When a neutral vacancy on the aluminum sublattice (site 5 of 6) in Ru4IrNiAl6 in P4mm, no. 99 (48-atom host supercell) is calculated with PBEsol, the density of states within about 0.4 eV of the Fermi level is 0.613 states/eV per atom.